DFT results

MACE-MPA-0+D3(BJ) (machine-learned potential) gives In2TeS4 [C2/m] (-2.25% biaxial strain in the (001) plane, other dimensions held) an energy relative to the unstrained cell of 6.275 meV/atom and a mean in-plane stress, positive in tension of -1.819 GPa.
rVV10 predicts that S [No. 154] (remark: doubtful: it relaxed to a cell whose proportions differ from the given one's by over 8%) has a lowest optical phonon at the zone centre (negative if imaginary) of 18.25 cm⁻¹.
vdW-DF3-opt1 gives ordered Sr0.5Ca1.5SnO4 [No. 6] an energy of mixing from Ca2SnO4 and Sr2SnO4 in the Pbam structure of 6.531 meV/atom.
HSE06 predicts that NiCoS2 [P-4m2] (+1.5% uniaxial strain along [100], other dimensions held) has a net moment of 0.2 μB per atom.
r2SCAN predicts that GaTaMnC [No. 164] has a density of states within about 0.2 eV of the Fermi level of 0.347 states/eV per atom, a spin polarisation near the Fermi level of -36.20 % and a largest spin moment on one atom of 2.554 μB.
HSE12 predicts that Ca3MgSr2Ba6 [No. 44] has a calculated band gap of 0.0 eV.
HSE12s predicts that ordered In0.25Ga0.75Te0.5S0.5 [No. 156] has a calculated band gap of 0.7 eV.
HSE06 predicts that YSc2AlN4 [R-3m] (-1.6% biaxial strain in the (10-10) plane) has a lowest optical phonon at the zone centre (negative if imaginary) of 141.5 cm⁻¹.
vdW-DF3-opt1 gives ordered Mg0.75Zn0.25S0.5Se0.25Te0.25 [No. 6] a mean electron mass of 0.20 electron masses.
MS1 gives MgWO4 [I41/a] a mean electron mass of 1.39 electron masses.
HSE06 predicts that ordered Ga0.5Al0.5Sb [No. 156] (uniaxial strain ∥ [0001]: +1%) has a volume of 29 Å³ per atom.
LDA gives ordered Sc0.5In0.5WN3 [No. 6] (-2% (100) biaxial strain) an energy relative to the unstrained cell of 7.612 meV/atom and a mean in-plane stress, positive in tension of -4.222 GPa.
r2SCAN gives In5ZnY [No. 123] a density of states within about 0.2 eV of the Fermi level of 0.386 states/eV per atom.
r²SCAN+rVV10 predicts that CoMoNb2 [No. 123] (uniaxial strain ∥ [001]: +3.6%) has a density of states within about 0.2 eV of the Fermi level of 0.647 states/eV per atom, a mean Fermi velocity of 3.835 10⁵ m/s, a spin polarisation near the Fermi level of 47.63 % and a largest spin moment on one atom of 1.634 μB.
r2SCAN gives MgHf3C4 [Pm-3m] a density of states within about 0.2 eV of the Fermi level of 0.582 states/eV per atom.
revTPSS predicts that CdPb5Se3Te3 [No. 156] has a hole mass (harmonic mean over directions) of 0.231 m_e.